Compound	Case	Method	Remark	¹⁷O quadrupole coupling constant (C_Q) [MHz]	Electric field gradient asymmetry parameter
glassy InGaZnO4	O atom (neighbours Ga at 1.85 Å (which has 5 O), Ga at 1.89 Å (5 O), Zn at 1.92 Å (5 O); 3.03 Å from the defect) at an O vacancy holding two H (charge 0; as two H on metals; the missing O was bonded to 1 Ga and 2 Zn; nearest metals Zn at 1.5 Å, Zn at 2.7 Å, Zn at 2.8 Å, Zn at 3.5 Å and Ga at 3.5 Å)	LAK on r2SCAN geometries	such values missed their lab check; a learned potential made the glass; the structure isn't a minimum in HSE06; includes a lasting rearrangement of the glass	4.93	0.26